First-principles data

DFT (r2SCAN) run on ZrB2 [P-3m1], Ni substituting for Zr, 1 in 18 finished: density of states N(E) averaged over approximately EF ± 0.4 eV = 0.155 states/eV per atom
DFT (PBEsol) run on hexagonal HfAgZn [P6̄2m, No. 189], neutral Ag-on-Hf antisite (Ag_Hf), simulation box of 27 atoms finished: density of states N(E) averaged over approximately EF ± 0.4 eV = 0.568 states/eV per atom
DFT (r2SCAN) run on monoclinic V₅Se₂S₂ [C2/m, No. 12] finished: density of states N(E) averaged over approximately EF ± 0.4 eV = 0.646 states/eV per atom, V₅Se₄–V₅S₄ mixing energy (I4/m endmembers as reference) = -2.553 meV per atom
DFT (r2SCAN) run on orthorhombic Mg₂YAg [Cmcm, No. 63] finished: density of states N(E) averaged over approximately EF ± 0.4 eV = 0.589 states/eV per atom
rev-vdW-DF2 run on Cr3Pd [Pm-3n] finished: density of states N(E) averaged over approximately EF ± 0.4 eV = 1.378 states/eV per atom
hybrid DFT (HSE06) run on NiAs-type AlAs [P6₃/mmc, No. 194], Cu-for-Al substitution (Cu_Al), 8.33% Cu-doped finished: density of states N(E) averaged over approximately EF ± 0.4 eV = 0.264 states/eV per atom
HSE12s run on tetragonal AuAg₂Sn [P4/mmm, No. 123], neutral Au-on-Ag antisite (Au_Ag), simulation box of 32 atoms finished: density of states N(E) averaged over approximately EF ± 0.4 eV = 0.256 states/eV per atom
DFT (r2SCAN) run on tetragonal LaNiGa₃ [I4mm, No. 107], Y-for-La substitution (Y_La), 1 of 5 replaced finished: density of states N(E) averaged over approximately EF ± 0.4 eV = 0.451 states/eV per atom